1. AlMe3 adsorbed on a free monolayer of WS2, associative (non-dissociative) adsorption at 0.72 nm⁻²: ωB97M-V//r²SCAN+rVV10 (remark: not checked against measurements) adsorption energy (against half a free Al2Me6 molecule) -0.13 eV
2. AlMe3 adsorbed on bare α-quartz SiO2(0001), closed by siloxane bridges, associative (non-dissociative) adsorption at 0.70 nm⁻²: rev-vdW-DF2//r²SCAN+rVV10 (remark: not checked against measurements) adsorption energy (against half a free Al2Me6 molecule) -0.02 eV
3. P adsorbed on Rh(110), P areal density 1.6 nm⁻², minimum-energy site: rev-vdW-DF2 (remark: this method missed its lab check on pure metals) adsorption energy (P taken from gaseous PH3 minus 3/2 H2, negative if exothermic) -2.74 eV
4. H adatom on the Si-terminated CoSi2(111) surface, H areal density 2.0 nm⁻², minimum-energy site: rev-vdW-DF2 (remark: this method missed its lab check on pure metals; the thin clean slab is slightly more stable with its upper planes slid) adsorption energy (H taken from gaseous ½ H2, negative if exothermic) -0.36 eV
5. AlMe3 adsorbed on bare amorphous InGaZnO4, coverage 0.86 per nm², intact: RPBE-D3//r²SCAN+rVV10 (remark: not checked against measurements; one small patch, and a learned potential made the glass; at best metastable, as a reacted form is lower in r2SCAN+rVV10) adsorption energy (against half a free Al2Me6 molecule) -1.51 eV
6. one Ar atom on free-standing graphene with a divacancy whose 4 rim atoms are replaced by O: RPBE-D3(0) on r²SCAN+rVV10 geometries (remark: r2SCAN+rVV10 missed its lab check on the few such cases measured) adsorption energy (in its physisorption well, negative if bound) -0.088 eV
7. AlMe2Cl adsorbed on Si(111), with one OH on each top Si atom, associative (non-dissociative) adsorption at 0.87 nm⁻²: RPBE-D3//r²SCAN+rVV10 (remark: not checked against measurements; an idealized termination) adsorption energy (against half a free [AlMe2Cl]2 molecule) -0.67 eV
8. AlMe2Cl adsorbed on bare amorphous Al2O3, associative (non-dissociative) adsorption at 0.90 nm⁻²: r²SCAN+rVV10 (remark: not checked against measurements; one small patch, and a learned potential made the glass; at best metastable, as a reacted form is lower in r2SCAN+rVV10) adsorption energy (against half a free [AlMe2Cl]2 molecule) -2.13 eV
9. clean Si(001)-(2×1) with its surface layer replaced by As, reaction GaCl(g) → GaCl* (adsorption of a growth species), slab model with a 2.36 nm² lateral cell: rev-vdW-DF2//r²SCAN+rVV10 (remark: not checked against measurements) adsorption energy (negative if bound) -0.55 eV
10. AlMe2Cl adsorbed on a free monolayer of WSe2, associative (non-dissociative) adsorption at 0.66 nm⁻²: ωB97M-V//r²SCAN+rVV10 (remark: not checked against measurements) adsorption energy (against half a free [AlMe2Cl]2 molecule) 0.04 eV
11. AlMe2Cl adsorbed on GaN(10-10), with one OH on each top Ga and one H on each top N, associative (non-dissociative) adsorption at 1.01 nm⁻²: r²SCAN+rVV10 (remark: not checked against measurements) adsorption energy (against half a free [AlMe2Cl]2 molecule) -1.23 eV
12. single Ne atom on freestanding graphene with one O-substituted nanopore (six-carbon ring removed, all 6 rim C atoms replaced): RPBE-D3(0) on r²SCAN+rVV10 geometries (remark: r2SCAN+rVV10 missed its lab check on the few such cases measured) adsorption energy (in its physisorption well, negative if bound) -0.045 eV
13. AlMe2Cl adsorbed on bare diamond(100), with symmetric dimers (2×1), associative (non-dissociative) adsorption at 0.99 nm⁻²: HSE06-D3//r²SCAN+rVV10 (remark: the same calculation in r2SCAN+rVV10 missed its lab check; partly dissociated, with a bond stretched by over 18%; at best metastable, as a reacted form is lower in r2SCAN+rVV10) adsorption energy (against half a free [AlMe2Cl]2 molecule) -0.89 eV
14. one HF molecule on free-standing monolayer h-BN with a triangular nine-atom hole (six B and three N) whose 9 rim atoms each carry one H: rev-vdW-DF2 on r²SCAN+rVV10 geometries (remark: r2SCAN+rVV10 missed its lab check on the few such cases measured) adsorption energy (in its physisorption well on the way in, negative if bound) -0.520 eV, energy relative to the free gas (in its well within the opening) -0.52 eV, adsorption energy (in its physisorption well on the way out, negative if bound) -0.410 eV
15. AlMe3 adsorbed on Ge(110), with one H on each top Ge atom, coverage 0.74 per nm², intact: rev-vdW-DF2//r²SCAN+rVV10 (remark: not checked against measurements) adsorption energy (against half a free Al2Me6 molecule) -0.01 eV
16. AlCl3 adsorbed on aminated monoclinic HfO2(001), with 3.8 bridging NH2 and 3.8 bridging OH per nm², coverage 0.95 per nm², intact: r²SCAN+rVV10 (remark: not checked against measurements; the surface is metastable, as it has a lower form) adsorption energy (against half a free Al2Cl6 molecule) -1.87 eV
17. AlMe3 adsorbed on bare IrO2(110), coverage 0.83 per nm², intact: rev-vdW-DF2 (remark: the same calculation in r2SCAN+rVV10 missed its lab check; the thin slab distorts; at best metastable, as a reacted form is lower in r2SCAN+rVV10) adsorption energy (against half a free Al2Me6 molecule) -1.50 eV
18. atomic H on the Si-terminated MnP-type RhSi(011) surface, axes b < a < c, 1.3 H atoms/nm², most stable site: r²SCAN+rVV10 on rescaled rev-vdW-DF2 geometries (remark: the same calculation in rev-vdW-DF2 missed its lab check on pure metals) adsorption energy (H taken from gaseous ½ H2, negative if exothermic) -0.33 eV
19. AlMe3 adsorbed on β-Si3N4(0001) with 6.0 Cl and 6.0 NH per nm², associative (non-dissociative) adsorption at 0.67 nm⁻²: RPBE-D3//r²SCAN+rVV10 (remark: not checked against measurements; at best metastable, as a reacted form is lower in r2SCAN+rVV10) adsorption energy (against half a free Al2Me6 molecule) 0.07 eV
20. AlMe2Cl adsorbed on Ru(0001), with a full layer of H in fcc hollows, associative (non-dissociative) adsorption at 0.99 nm⁻²: r²SCAN+rVV10 in VASP (remark: not checked against measurements) adsorption energy (against half a free [AlMe2Cl]2 molecule) 0.11 eV
21. atomic B on the Si-terminated C54-TiSi2(111) surface, axes a < b < c, 1.5 B atoms/nm², most stable site: RPBE on rescaled rev-vdW-DF2 geometries (remark: the same calculation in rev-vdW-DF2 missed its lab check on pure metals; the clean surface is partly reconstructed) adsorption energy (B taken from gaseous BH3 minus 3/2 H2, negative if exothermic) -0.49 eV
22. (001)-oriented InP (2×2 surface, H-covered), reaction P2(g) → P2* (adsorption of a growth species), one H on each dimer, 1.39 nm² cell: HSE06-D3(BJ)//r²SCAN+rVV10 (remark: not checked against measurements) adsorption energy (negative if bound) -1.04 eV
23. clean (2×2)-reconstructed GaAs(111)B surface, reaction GaCl(g) → GaCl* (adsorption of a growth species), slab model with a 1.66 nm² lateral cell: HSE06-D3(BJ)//r²SCAN+rVV10 (remark: not checked against measurements; a bond of the slab itself opens) adsorption energy (negative if bound) -1.31 eV
24. one N2 molecule on free-standing monolayer 1H-MoS2 with one S vacancy in the upper face: r²SCAN+rVV10 (remark: r2SCAN+rVV10 missed its lab check on the few such cases measured) adsorption energy (in its physisorption well on the upper side, negative if bound) -0.147 eV
25. one H2O molecule on free-standing pristine monolayer InSe: r²SCAN+rVV10 (remark: r2SCAN+rVV10 missed its lab check on the few such cases measured) adsorption energy (in its physisorption well, negative if bound) -0.159 eV
26. C adsorbed on Ir(100), C areal density 1.7 nm⁻², minimum-energy site: rev-vdW-DF2 (remark: this method missed its lab check on pure metals; the real surface reconstructs, unlike this one) adsorption energy (C taken from gaseous CH4 minus 2 H2, negative if exothermic) 0.90 eV
27. H-covered AlN(000-1), reaction InCH3(g) → InCH3* (adsorption of a growth species), H on three top atoms in four, 1.00 nm² cell: rev-vdW-DF2//r²SCAN+rVV10 (remark: not checked against measurements) adsorption energy (negative if bound) -1.08 eV
28. AlMe2Cl adsorbed on a free monolayer of MoSe2, associative (non-dissociative) adsorption at 0.66 nm⁻²: r²SCAN+rVV10 (remark: not checked against measurements) adsorption energy (against half a free [AlMe2Cl]2 molecule) 0.14 eV
29. AlMe3 adsorbed on fluorinated bixbyite In2O3(111), with 3.4 bridging F per nm², associative (non-dissociative) adsorption at 0.56 nm⁻²: r²SCAN+rVV10 (remark: not checked against measurements; at best metastable, as a reacted form is lower in r2SCAN+rVV10) adsorption energy (against half a free Al2Me6 molecule) -1.51 eV
30. N adsorbed on Mo(110), N areal density 1.8 nm⁻², minimum-energy site: BEEF-vdW on rescaled rev-vdW-DF2 geometries (remark: the same calculation in rev-vdW-DF2 missed its lab check on pure metals) adsorption energy (N taken from gaseous NH3 minus 3/2 H2, negative if exothermic) -0.85 eV
31. AlMe2Cl adsorbed on hydroxylated anatase TiO2(001), with 4.7 terminal OH per nm², coverage 0.78 per nm², intact: rev-vdW-DF2//r²SCAN+rVV10 (remark: not checked against measurements; the real surface's reconstruction is left out; at best metastable, as a reacted form is lower in r2SCAN+rVV10) adsorption energy (against half a free [AlMe2Cl]2 molecule) -0.82 eV
32. H adsorbed on Cu(111), H areal density 2.0 nm⁻², minimum-energy site: BEEF-vdW on rescaled rev-vdW-DF2 geometries (remark: the same calculation in rev-vdW-DF2 missed its lab check on pure metals) adsorption energy (H taken from gaseous ½ H2, negative if exothermic) -0.01 eV